Computed values

| crystal | space group | experiment | theory | result |
|---|---|---|---|---|
| Ba₂SnS₄ | No. 40 | Ba2SnS4 (α, monoclinic, P21/c): density = 4.24 g/cm³ (X-ray diffraction) | r2SCAN+rVV10 | energy above the hull (EAH) 13 meV atom⁻¹; cohesive energy 4.58 eV per atom; mass per unit volume 4.13 g/cm3; formation energy per atom including spin-orbit coupling -1.692 eV per atom |
| Sr₂CoF₆ | No. 14 | - | r2SCAN+U | energy above the hull (EAH) 54 meV atom⁻¹; mass per unit volume 4.37 g/cm3 |